First-principles data

Task: estimate the r2SCAN result for Ti₃PdAl₄ (P4/mmm, tetragonal).
Answer: absorptive part of the interband relative permittivity at 3 eV 12 and absorptive part of the interband relative permittivity at 5 eV 10

Q: What does r2SCAN give for V (P6₃/mmc, hexagonal)?
A: The worst-axis ρ0λ is 29.0 ×10⁻¹⁶ Ω m².

Q: What does r2SCAN give for TlTiWO₅F (Ima2, orthorhombic)?
A: The occupation n_5d per W atom is 3.0, the occupied W 5d band center relative to the valence band maximum is -4.01 eV, the occupation n_2p per O atom is 4.8, the occupied O 2p band center relative to the valence band maximum is -2.14 eV, the occupation n_2p per F atom is 5.6 and the occupied F 2p band center relative to the valence band maximum is -4.15 eV.

Q: What does r2SCAN give for Ti₂Cu (I4/mmm, tetragonal)?
A: The elastic modulus c11 is 214 GPa, the elastic modulus c12 is 74.6 GPa, the elastic modulus c13 is 114 GPa, the elastic modulus c33 is 174 GPa, the elastic modulus c44 is 90.8 GPa and the elastic modulus c66 is 47.7 GPa.

Q: What does r2SCAN give for YAu₂Ga₂ (I4/mmm, tetragonal) (remark: metallic, and in good metals electrons carry most of the heat)?
A: The B/G ratio is 4.98, the longitudinal sound velocity is 3.60 km s⁻¹, the shear-wave speed cs is 1.43 km s⁻¹, the mean sound speed is 1.62 km s⁻¹, the Debye temperature (ΘD) is 179 K and the minimum lattice thermal conductivity is 0.49 W/(m K).

Q: What does r2SCAN give for CaLa4Ga5 (P4/mmm)?
A: The R at λ = 450 nm is 62 %, the R at λ = 550 nm is 64 %, the R at λ = 633 nm is 61 % and the R at λ = 650 nm is 62 %.

Task: estimate the r2SCAN+rVV10 result for NbW₂Te₂Se₄ (P3m1, trigonal).
Answer: net spin moment 0.1 Bohr magnetons per atom

Q: What does r2SCAN+rVV10 give for C₁₅H₉ClO₂ (P1̄, triclinic)?
A: The electron effective mass me* at 4° from the (001) normal is 3.0 m₀, the effective mass of electrons in the [110] direction is 4.5 m₀ and the me* (5° from [11̄0]) is 20 m₀.